formula, system, method, remark, ligand-uptake reaction energy [eV]
bare bixbyite In2O3(111), "reaction In* + Hdmae(g) → In(dmae)* + H* (on O) (dmae = 2-dimethylaminoethoxide) at a top In atom (originally bonded to 5 O), 1.78 nm² cell", rev-vdW-DF2//r²SCAN+rVV10, not checked against measurements, -2.05
5-coordinate surface site on α-AlF3(01-12), "reaction Al* + F* + H(Me2amd)(g) → Al(Me2amd)* + HF(g) (Me2amd = N,N'-dimethylacetamidinate) at a top Al atom (originally bonded to 5 F), 1.92 nm² supercell", rev-vdW-DF2//r²SCAN+rVV10, not checked against measurements, -0.85
"fluorinated α-Al2O3(0001), with 10.2 F per nm²", "reaction AlI2* + F* + HI(g) → AlI3* + HF(g) at a top Al atom (originally bonded to 3 F and 3 O), in a rebuilt form of the surface, 1.37 nm² cell", HSE06-D3(BJ)//r²SCAN+rVV10, "not checked against measurements; a state may be metastable; the starting site has a lower form; the surface has many rebuilt forms, and lower ones may exist", 1.16
ZrF4(100) in the β phase, "reaction Zr(THF)* + THF(g) → Zr(THF)2* at a top Zr atom (originally bonded to 6 F), 1.54 nm² supercell", r²SCAN+rVV10, not checked against measurements, -1.04
"fluorinated wurtzite ZnO(10-10), with 11.9 F per nm²", "reaction Zn(CO)* + CO(g) → Zn(CO)2* at a top Zn atom (originally bonded to 4 F and 1 O), 1.34 nm² cell", r²SCAN+rVV10, "not checked against measurements; a state may be metastable; the surface is metastable, as it has a lower form", -0.69
GaF3(01-12) slab at its fivefold-coordinated site, "reaction Ga* + F* + SiCl4(g) → GaCl* + SiFCl3(g) at a top Ga atom (originally bonded to 5 F), 2.01 nm² supercell", RPBE//r²SCAN+rVV10, not checked against measurements; a state may be metastable, -0.29
HfF4(100) with one added HfF4 unit, "reaction Hf* + F* + C2H6(g) → Hf(C2H5)* + HF(g) at the added Hf atom (originally bonded to 6 F), 1.52 nm² supercell", ωB97M-V//r²SCAN+rVV10, not checked against measurements, 2.36
amorphous HfO2 surface with an F coverage of 6.7 nm⁻², "reaction Hf(Me2amd)2* + F* + H(Me2amd)(g) → Hf(Me2amd)3* + HF(g) (Me2amd = N,N'-dimethylacetamidinate) at a top Hf atom (originally bonded to 5 F and 1 O), 1.19 nm² supercell", RPBE//r²SCAN+rVV10, "not checked against measurements; a state may be metastable; crowded by its periodic images; one patch of a glass that a learned potential made; the surface is metastable, as it has a lower form", 1.51